DFT results

Si(100)-(2×1) slab with one OH at the same end of every dimer in a row and one H at the opposite end, S atom (in F2S, which has no bond to the surface; bonded to 2 F; accepting an H bond from O) of reacted SF4 (split into F2S (with no bond to the surface) and 2 × F (on Si)), surface coverage 0.85 nm⁻²; r2SCAN on r2SCAN+rVV10 geometries (remark: the surface is metastable, as it has a lower form; other products may be lower); Bader effective charge of sulfur in the ground state 1.34 e
OH-terminated α-cristobalite SiO2(101) with 4.9 single Si-OH groups per nm², band of the rock of CH3 bonded to N (mixed with the antisymmetric N-C stretch of CH3 bonded to N; the 3rd highest in wavenumber of 3 such; 2 modes per cell) at the reacting site after the step Zr-O-H* + Hf(NMe2)4 → Zr-O-Hf(NMe2)3* + HNMe2 (earlier: ZrCl4 binds at O-H and loses Cl as HCl, then H2O replaces the grafted group's Cl with OH, releasing HCl (three times)), supercell cross-section 1.6 nm²; rev-vdW-DF2 (remark: such values missed their lab check in r2SCAN+rVV10; the product may have lower forms); intensity-weighted ⟨ν̃_harm⟩ 1037 cm^-1
•Si≡O_3 centre near the Si(001)/SiO2 interface (model 2), 2.6 Å into the amorphous SiO2 from interface 1, total charge 0, reaction: Si• + HCl → Si-Cl + H; HSE06 (remark: one path at one site in one model; the dangling bond's spin starts on another atom; not checked against measurements); E(separated products) − E(separated reactants) 0.06 eV
amorphous indium zinc oxide (In:Zn = 1:5 in atomic ratio) with interstitial oxygen, averaged over sites; DD-PBE0 + transition-state theory with r2SCAN prefactors (remark: a learned potential made the glass; not checked against measurements; it may sooner change its charge at most sites; a lower hop is often missed); decimal logarithm of the lowest-barrier hop rate per second for the O–O dimer bond shifting to another pair of O, charge 0, at 100 °C -5.7; decimal logarithm of the lowest-barrier hop rate per second for the O–O dimer bond shifting to another pair of O, charge 0, at 250 °C -0.3; decimal logarithm of the lowest-barrier hop rate per second for the O–O dimer bond shifting to another pair of O, charge 0, at 400 °C 2.7
amorphous In-Ga-Zn oxide (In:Ga:Zn = 4:1:1), In atom (bonded to 5 O; 2.60 Å from the defect) at two interstitial H from a split H2 (charge 0; as one H on metal and a hydroxyl; the metals nearest to either H are In at 1.8 Å, In at 2.6 Å, In at 2.6 Å, In at 2.6 Å and In at 2.7 Å); r2SCAN (remark: such values missed their lab check, which had only other elements; a learned potential made the glass); C_Q(¹¹⁵In) 238 MHz; ηQ 0.43
cyclo[C(CH2)CHCHCHCH]* + O* → cyclo[C(CH)CHCHCHCH]* + OH* on Rh(100); harmonic transition-state theory on rev-vdW-DF2 (remark: this method missed its lab check on barriers); log10(kf/s⁻¹) at 200 °C, per site at unit coverages -1.0; log10(kf/s⁻¹) at 300 °C, per site at unit coverages 1.3; log10(kf/s⁻¹) at 400 °C, per site at unit coverages 3.0; 300 °C reverse rate constant per site at unit coverages, log10(k/s⁻¹) 3.6
Ge substituted for Cu at the (211) twin boundary of θ-phase CuAl2, Cu substitutional site, 0.7 Å off the boundary plane, 1 solute/0.74 nm²; r2SCAN (remark: not checked against measurements); segregation energy relative to a substitutional site in bulk CuAl2 (negative = favorable segregation) -0.19 eV
O/Ru(10-11) penetration TS, O at 1.5 at./nm², between its strongest binding sites on the surface and within 2.15 Å below it; rev-vdW-DF2; O height above the topmost atoms of the clean surface -0.48 Å; shortest O–Ru distance 1.90 Å; Bader effective charge of O -0.92 e
reactant-side complex in the gas-phase protolytic ligand exchange WBr5 + CH3CH(CH3)OH → W(CH3CH(CH3)O)Br4 + HBr, in the doublet electronic state; PBE0-D3(BJ)//ωB97X-D3(BJ) (remark: not checked against measurements; strong spin-orbit coupling is left out); H − H(separated reactants) at 298 K -78.9 kJ/mol
cubic diindium trioxide, point defect Cr_In, In site symmetry C2, defect charge 0, unpaired e⁻: 3; r2SCAN; Cr displacement from the ideal lattice site 0.03 Å
Rh(PF3)4···CH4 product complex formed by gas-phase abstraction from RhH(PF3)4 by CH3, in the doublet electronic state; ωB97X-D3(BJ); S_rel (298 K, 1 bar, separated reactants as zero) -81.7 J/(mol K); Hirshfeld charge of the first reactant fragment 0.05 e; excess of spin-up over spin-down electrons on the first reactant's atoms 0.99
Mg at the Mo/β-Si3N4 coincidence phase boundary, (110) plane of Mo against (0001) plane of β-Si3N4, 1 solute per 1.05 nm², 15:2 surface unit cell match, twist angle 19.5°, Si3N4 strain 3.6% and 1.5%; r2SCAN (remark: not checked against measurements; an idealized interface, with no sites tried inside the Si3N4; the fracture surfaces are metastable; the parted face has a broken bond, near which the guest sits; includes a transfer of charge that parted faces wouldn't have); ΔE_seg (free surface) for a solute moving from a bulk Mo substitutional site onto the Si3N4 fracture surface, negative if bound -4.05 eV
reaction Ru(Cp)* + H* → Ru* + CpH* on Al/Ru-terminated RuAl(110); harmonic transition-state theory on rev-vdW-DF2 (remark: this method missed its lab check on barriers; only an estimate, as no saddle converged); log10(kf/s⁻¹) at 200 °C, per site at unit coverages -13.4; log10(kf/s⁻¹) at 300 °C, per site at unit coverages -9.0; log10(kf/s⁻¹) at 400 °C, per site at unit coverages -5.9; 300 °C reverse rate constant per site at unit coverages, log10(k/s⁻¹) 3.3
zinc-blende GaAs [F-43m], interstitial Br, in the lowest form on its migration path; HSE06 (remark: the same calculation in r2SCAN missed its lab check); lowest eigenvalue of the elastic dipole tensor in charge state +1, with the Fermi level at the VBM (positive for lattice expansion) 7.5 eV; median eigenvalue of Pij for q = +1 and EF = Ev (positive = lattice expansion) 8.2 eV; highest principal component of the elastic dipole tensor, P_max (charge state +1, Fermi level at the valence band maximum, positive for expansion of the host) 25.9 eV
SiGe (F-43m) with S on 1.56% of the Ge sites (3.7×10²⁰ cm⁻³), ordered alloy, periodic array of neutral dopants, at the undoped r2SCAN lattice, site symmetry -43m, no spin-orbit coupling; TASK on r2SCAN geometries (remark: not checked against measurements; another form is close in energy, and other methods may prefer it; its carriers are neither clearly free nor bound; the conduction band edge is ill-defined); conduction band edge shift ΔEc on doping (lowest split level) -0.261 eV; spectral weight of the lowest level formed by splitting of the conduction band edge Ec 38 %; conduction band edge shift ΔEc on doping (second-lowest split level) 0.014 eV; spectral weight carried by the second-lowest level arising from the conduction-band-edge splitting 22 %; doping-induced shift of the third-lowest sublevel of the split conduction band edge 0.162 eV; third-lowest split CB-edge level spectral weight 38 %
individual Zr atom on a free-standing 1H-MoSe2 membrane with a hole of one Mo atom and the six Se atoms bonded to it; HSE06+rVV10 on r2SCAN+rVV10 geometries (remark: not checked against measurements; the empty opening is metastable; a trap on the path costs more to leave; leaving the opening costs more); activation energy for penetration of the sheet from the site where it lands 0.00 eV
zinc-blende ZnS [F-43m, cubic], Na_i diffusion, path: the lowest for long-range travel, charge +1; PBEsol (remark: not checked against measurements); migration energy ΔEm 0.94 eV; ΔVm (> 0 if the migration barrier rises under compression) 7.5 Å^3; strain derivative of the migration barrier for biaxial strain in the (001) plane (tensile positive), minimum over orientations -50 meV/%; dE_m/dε for in-plane biaxial strain, (001) plane (ε > 0 in tension, max. over orientations) -16 meV/%; minimum strain derivative of the migration barrier over orientations, uniaxial stress along [110] (tensile strain positive) -69 meV/%; upper limit over orientations of the slope of hopping barrier versus tensile strain, uniaxial loading along [110] 22 meV/%
Ti(CH3)Cp2 adsorbed on N/Ti-terminated TiN(100); rev-vdW-DF2; adsorbate net charge from Bader charge analysis -0.41 e; ΔΦ_ads at an area of 1.34 nm² per adsorbate 0.00 eV; highest harmonic wavenumber of the adsorbate 3149 cm^-1
amorphous In-Ga-Zn oxide (In:Ga:Zn = 2:1:1), O atom (bonded to 1 In and 2 Ga; 2.72 Å from the defect) at interstitial H (charge -1; as H on metal; nearest metals Ga at 1.6 Å, In at 2.6 Å, Ga at 2.7 Å, Zn at 2.7 Å and Ga at 2.8 Å); r2SCAN (remark: such values missed their lab check; a learned potential made the glass; usually not the lowest form at this charge); oxygen-17 quadrupolar coupling C_Q -4.86 MHz; ηQ 0.42
lone Pt atom adsorbed on Cu(111) with both in-plane lattice constants expanded by 3%; r2SCAN+rVV10 (remark: not checked against measurements); hopping barrier along the easiest diffusion direction 0.068 eV
B1-phase Zn0.67Mg0.33O with Ca occupying 4.17% of cation sites, 0 GPa, Zn30Mg16Ca2O48 quasirandom supercell, single configuration; r2SCAN+rVV10 (remark: the same calculation in HSE06 missed its lab check); calculated band-gap energy (counting any defect levels) 2.41 eV
Si(NH2)3-N(SiH3)2 + H2O2 (O-O intact) in aqueous solution, Si-N bond cleavage (silicon nitride cluster model), 3 added explicit waters, c(etchant) = 1 mol/L, along the associative path; ωB97M-V/C-PCM//B3LYP-D4 (remark: this method missed its lab check; the change with temperature is unreliable; probably overstates the barrier, as another protonated group would leave first; rough, as its top isn't a saddle; ωB97M-V's Si-N barriers are far below those from measured etch rates); log10 of the per-bond transition state theory rate in s⁻¹ at 80 °C in 1 M etchant 0.5
amorphous gallium-zinc oxide (1:2 Ga:Zn), Zn atom (neighbours O at 1.87, 1.88 and 1.99 Å; nearest metal Zn at 2.84 Å; 2.83 Å from the defect) at an O vacancy (charge +2; the missing O was bonded to 2 Ga and 1 Zn; nearest metals Zn at 2.8 Å, Ga at 2.9 Å, Ga at 3.0 Å, Zn at 3.0 Å and Ga at 3.3 Å); HSE06 on r2SCAN geometries (remark: such values missed their lab check; a learned potential made the glass; includes a lasting rearrangement of the glass); C_Q (e²qQ/h) of ⁶⁷Zn 52.8 MHz; ηQ 0.55
H2PO4⁻-induced splitting of Si(CH3)(OH)2-NHSiH3 (SiCN model cluster) at its Si–N bond under aqueous conditions, 3 added explicit waters, c(etchant) = 1 mol/L, along the associative path; ωB97M-V/SMD//B3LYP-D4 (remark: this method missed its lab check); ΔG of the reactant complex vs. separated reactants (25 °C) 10.7 kJ/mol; Gibbs free energy change at 25 °C from the separated reactants to transition state 1 (Si-O bond-forming step) 64.3 kJ/mol; Gibbs free energy of the intermediate (adduct) relative to the separated reactants at 25 °C 17.8 kJ/mol; relative free energy of TS2 at 25 °C (Si-N cleavage, separated reactants taken as zero) 21.5 kJ/mol; product-complex free energy at 25 °C, referenced to the free reactants -12.0 kJ/mol
an O vacancy with added 2 H near the interface of Al2O3 on Ga-terminated GaAs(001), 0.1 Å into the amorphous Al2O3 from interface 1, the upper cation-terminated (001) face of GaAs against Al2O3; HISS (remark: one site in one model; shallow levels aren't counted; the passivant doesn't stay bonded at the defect; includes a wider rearrangement of the stack); stable charge state q at EF = EV (GaAs) 4 e; thermodynamically stable charge state at EF = E_CBM in GaAs -2 e
4H-carborundum [P63mc, hexagonal], complex formed by a P atom occupying a C lattice site and a vanadium atom occupying a Si lattice site, 4H polytype, charge +2, on the C site with 4 Si at 1.89 Å and the Si site with 4 C at 1.88 to 1.89 Å, atom: C with 3 Si at 1.89 to 1.92 Å and 1 V at 1.90 Å, 1.9 Å from the defect; r2SCAN; ground-state partial charge on carbon from Bader analysis -2.29 e; Bader charge difference Δq of C (defective minus pristine crystal) 0.44 e
W2N [I41/amd], free-standing 0.8 nm diameter [100] nanowire, 18 atoms per repeat, as W12N6; r2SCAN (remark: partly reconstructed from the ideal cut); mean bond-length relaxation (d_relaxed − d_ideal)/d_ideal from the ideal cut 4.3 %; greatest width of the nanowire between atomic centres 7.9 Å
amorphous La2O3, reaction La-O + NH3 → La-NH2 + H-O of one molecule with one La-O bond, at one 2.55 Å bond picked for a low transition state, with the attacked La bonded to 6 O, and the leaving O to 4 La at angles of 89°, 94° and 122° to the bond; r2SCAN+rVV10 (remark: this method missed its lab check on reaction energies; a learned potential made the glass; other bonds change too; the search is unsure in glasses with a metal; the attacked bond doesn't fully break); reaction energy relative to the gas-phase molecule and the pristine glass (negative = exothermic) -0.35 eV
amorphous indium-zinc oxide (1:1 In:Zn), Zn atom (neighbours O at 1.97, 1.99, 2.01 and 2.13 Å; nearest metal Zn at 2.85 Å; 2.23 Å from the defect) at interstitial H (charge +1; as a hydroxyl; nearest metals Zn at 2.2 Å, In at 2.6 Å, In at 2.7 Å, In at 2.7 Å and In at 2.9 Å); LAK ΔSCF on r2SCAN geometries (remark: not checked against measurements; a learned potential made the glass; without the cell's charged background, about 0.2 eV higher per unit of positive charge); Zn 2p core-level shift (CLS) from the mean Zn binding energy in the pristine film 0.38 eV
bare (0001) surface of β-Si3N4 in a reconstructed form, one impact of a neutral 25 eV N atom, along the surface normal, targeted 0.1 Å off the highest Si atom, path 0.10 Å from Si (0.6 Å below the top) and 1.66 Å from N (at the top), 0 K slab, depth zero at the host's highest atom, positive downward; r2SCAN molecular dynamics (remark: one trajectory, not a mean); projectile depth at 0.5 fs -2.86 Å; projectile depth at 3.9 fs -2.23 Å; projectile depth at 7.3 fs -1.60 Å; projectile depth at 10.7 fs -0.97 Å; projectile depth at 14.2 fs -0.45 Å; projectile depth at 17.6 fs -0.50 Å
cubic Y2O3 [Ia-3], Ge on Y's site next to Si on Y's site, charge -2, on the Y site with 6 O at 2.25 to 2.33 Å; r2SCAN (remark: such values missed their lab check); O 1s initial-state CLS (binding-energy scale, perfect-crystal reference) of one atom at a distance of 1.5 Å from the defect centre -0.20 eV; O 1s initial-state CLS (binding-energy scale, perfect-crystal reference) of one atom at a distance of 2.0 Å from the defect centre 0.43 eV; O 1s initial-state CLS (binding-energy scale, perfect-crystal reference) of one atom at a distance of 2.1 Å from the defect centre 0.49 eV; initial-state ΔEB(O 1s), defective minus perfect crystal, for a single atom 3.1 Å from the defect centre (lower signed value of 2 site types there) 0.05 eV; initial-state O 1s core-level binding energy shift relative to the pristine crystal for an atom 3.1 Å from the defect center (higher value of 2 inequivalent site types at that distance) 0.13 eV; O 1s initial-state CLS (binding-energy scale, perfect-crystal reference) of one atom at a distance of 3.4 Å from the defect centre -1.10 eV
Mo (molybdenum) [Im-3m, cubic], C-H pair (interstitial C and interstitial H), 108-site cell, pair separation 2.05 Å, 3 common host neighbours, C with 6 and H with 4 Mo neighbours; r2SCAN (remark: not checked against measurements; the interaction reaches far, so further shells and periodic images may matter); binding energy (positive for attraction) -0.329 eV